First-principles data

* Co2CuAl2 (R-3m), -3.6% biaxial strain in the (0001) plane: GGA-PBE (remark: doubtful) energy relative to the unstrained structure 32.52 meV/atom, average in-plane stress (tensile positive) -11.12 GPa
* ScTaGa2As2 (F222, orthorhombic), +1% biaxial strain in the (100) plane: SevenNet-l3i5 (machine-learned potential) cell volume per atom 18 Å³ per atom
* In2GaSbAs2 (Imm2, orthorhombic): GGA-PBEsol (remark: without LO-TO splitting) highest-frequency Γ mode without LO–TO splitting 245 cm^-1
* ordered Sc0.5Al0.5N (P4/mmm, tetragonal), -1% biaxial strain in the (001) plane: GGA-PBE (remark: without LO-TO splitting) highest-frequency Γ mode without LO–TO splitting 609 cm^-1